Calculated properties

At the CCSD(T)//PBE0-D3(BJ) level, the gas-phase reaction TaF5(C2H4) → TaF5 + C2H4 (remark: not checked against measurements) shows an enthalpy of bond dissociation at 298 K of 39.7 kJ mol⁻¹.

According to scalar-relativistic r²SCAN, an isolated F⁰–Hg⁰ atom pair (lowest-lying state found, unrestricted orbitals) has a net number of unpaired electrons at 2 Å of 1.

At the PBE0-D3(BJ)//ωB97X-D3(BJ) level, the gas-phase dissociative electron attachment e⁻ + iPrNH2 → iPr + NH2⁻ (parent molecule: isopropylamine) (remark: not checked against measurements) shows an Eth (thermochemical, 0 K) of 2.91 eV.

According to transition-state theory on ωB97M-V//r²SCAN+rVV10, the reaction O-H* + HfCp(NMe2)3 → O-Hf(C5H5)(NMe2)2* + HNMe2 (HfCp(NMe2)3 = (cyclopentadienyl)tris(dimethylamido)hafnium) at a full inhibitor layer of pyrrole (bound by pyrrole + OH* → C4H4N* + H2O; 3.3 per nm²), less one molecule per cell, on a-HfO₂ with a surface OH coverage of 6.7 per nm² (1.19 nm² supercell, gas pressure 10 Pa) (remark: not checked against measurements; a spectator ligand has slipped on or left its metal; an unconfirmed saddle; one patch of a glass that a learned potential made; the separated products may be too high; with estimated vibrations) has a log10 of the site-normalised net rate (s⁻¹) at 150 °C, parallel reactions not considered of -6.4, a log10 of the site-normalised net rate (s⁻¹) at 250 °C, parallel reactions not considered of -4.9 and a log10 of the site-normalised net rate (s⁻¹) at 350 °C, parallel reactions not considered of -5.1.

At the PBEsol + Boltzmann transport with a constant mean free path level, YNi3Ga2 [P6/mmm] (r2SCAN structure) (remark: the same calculation in r2SCAN missed its lab check; the mean Hall coefficient's sign depends on the scattering that is assumed; so anisotropic that a polycrystal's value can lie far from the mean) shows an ordinary RH at 295 K (H ∥ a, low-field limit, negative if electron-like) of -1.68 ×10⁻¹⁰ m³/C, an initial slope dρ_H/dB of the ordinary Hall resistivity at 295 K for B ∥ c (negative if electron-like) of -1.15 ×10⁻¹⁰ m³/C and a directionally averaged low-field Hall coefficient R0 at T = 295 K of -1.50 ×10⁻¹⁰ m³/C.

According to ωB97M-V//ωB97X-D3(BJ), gaseous Fe(CO)2⁻ (doublet, anion of: dicarbonyliron) (remark: the quartet is spin-contaminated, so the true gap may differ much; a ground state's spin is unsure; spin-contaminated) has an electronic energy of the S = 3/2 state relative to the S = 1/2 state of 0.30 eV.

At the r²SCAN+rVV10 level, the etch step PF3(g) → F (on 1 Zr) + PF2 (on 1 O and 2 Zr) (PF3 breaking its P-F bond) on bare monoclinic ZrO2(-111) (1.33 nm² cell) (remark: not checked against measurements; the path starts from an adduct) shows a ΔE_ads prior to reaction (< 0 when bound) of -1.49 eV.

According to LAK with a full core hole on r²SCAN geometries, an O atom (neighbours Ga at 1.97 Å (which has 4 O), In at 2.19 Å (5 O), In at 2.24 Å (6 O), In at 2.34 Å (6 O)) in amorphous In-Ga-Zn oxide (In:Ga:Zn = 2:1:1) (defect-free, quenched sample 2, 1 eV broadening, energy scale calibrated to ZnO's measured peak) (remark: not checked against measurements; a learned potential made the glass) has a X-ray absorption cross-section σ at O K-edge peak 1 of 3 of 0.97 Mb, a σ_abs at O K-edge peak 2 of 3 of 0.98 Mb and an absolute height of the 3rd of 3 oxygen K-edge absorption peaks of 0.44 Mb.

According to harmonic transition-state theory on optB88-vdW//rev-vdW-DF2, the reaction MoNF4* → MoF4* + N* on Mo/N-terminated β-Mo2N(001) (remark: the same calculation in rev-vdW-DF2 missed its lab check on barriers) has a log₁₀ of the forward rate constant kf (s⁻¹) at 200 °C of -2.3, a log₁₀ of the forward rate constant kf (s⁻¹) at 300 °C of 0.5, a log₁₀ of the forward rate constant kf (s⁻¹) at 400 °C of 2.5 and a log10 of the reverse rate constant in s⁻¹ at 300 °C, per site at unit coverages of -2.7.

At the rev-vdW-DF2 level, the reaction MoO2F2(g) + H2O(g) → Mo(s) + 3/2 O2(g) + 2 HF(g) (remark: this method missed its lab check, putting depositions too far uphill) shows an E_elec(products) − E_elec(reactants) of 7.70 eV, a Gibbs free energy of reaction at 200 °C and 1 bar partial pressure of each gas of 6.73 eV, a Gibbs free energy of reaction at 300 °C and 1 bar partial pressure of each gas of 6.54 eV and a Gibbs free energy of reaction at 400 °C and 1 bar partial pressure of each gas of 6.35 eV.

At the one-shot HSE06 on r²SCAN+rVV10 orbitals and geometries level, a free-standing (10-10) film of 6 cation layers cut from wurtzite (P63mc) ZnO (2×1 cell, with 1 H2O taken up on each face per 34 Å² cell) (remark: not checked against measurements; sensitive to the arrangement of H; the k-mesh can miss a band edge) shows an ionisation potential averaged over the two faces of 6.97 eV, an electron affinity χ (two-surface average) of 4.14 eV and a calculated VBM–CBM gap (counting any surface states) of 2.8 eV.

According to rev-vdW-DF2, the surface reaction RuH₂(PF₃)₄_ads + H_ads → RuH(PF₃)₄_ads + H₂_ads on Al-terminated RuAl(100) (remark: this method puts whole depositions too far uphill) has a ΔrE for separately adsorbed species of -0.73 eV.

According to HISS, interstitial H in the near-interface region of the SiO₂/GaN(1-100) system (5.7 Å into the GaN from interface 1, bonded to 1 Ga + 1 N at charge +1, bonded to 3 Ga at charge -1, Fermi level at the VBM of GaN, against H2 molecules) (remark: one site in one model; the H stays a proton, with its electrons on the stack's own atoms; not checked against measurements) has a formation energy for a defect charge of 0 of 2.86 eV.

According to r²SCAN molecular dynamics, one impact of a neutral 50 eV Ar atom on initially bare Si(100), with buckled dimers (p(2×2)), after adding 13.5 F per nm² (incident at 75° from the normal, on a line that passes 1.42 Å from F 0.9 Å above the top and 1.69 Å from F 0.3 Å above the top, slab at 0 K, depths below the host's highest atom, negative above it) (remark: one trajectory, not a mean) has a projectile nearest-neighbour distance after 149.1 fs of 3.44 Å.

At the harmonic transition-state theory on r²SCAN+rVV10//rev-vdW-DF2 level, CHCHCCHCHC(ads) → CCHCHCCHC(ads) + H(ads) on the Ru(10-11) surface (remark: the same calculation in rev-vdW-DF2 missed its lab check on barriers) shows a log₁₀ of the forward rate constant kf (s⁻¹) at 200 °C of 9.7, a log₁₀ of the forward rate constant kf (s⁻¹) at 300 °C of 10.3, a log₁₀ of the forward rate constant kf (s⁻¹) at 400 °C of 10.8 and a log10 of the reverse rate constant in s⁻¹ at 300 °C, per site at unit coverages of 4.2.

At the PBEsol level, vacancy-mediated Mo diffusion on the Cu sublattice in Cu (copper) [Fm-3m] (path: the lowest for long-range travel) (remark: a rival form or path lies close; this method missed its lab check) shows a migration volume (positive if pressure raises the barrier) of -0.8 Å^3, a dE_m/dε for in-plane biaxial strain, (111) plane (ε > 0 in tension, min. over orientations) of -25 meV/%, a dE_m/dε for in-plane biaxial strain, (111) plane (ε > 0 in tension, max. over orientations) of 47 meV/%, a lowest (signed) strain coefficient of the migration energy among orientations, under uniaxial tension along [100] of -76 meV/% and a maximum strain derivative of the migration barrier over orientations, uniaxial stress along [100] (tensile strain positive) of 40 meV/%.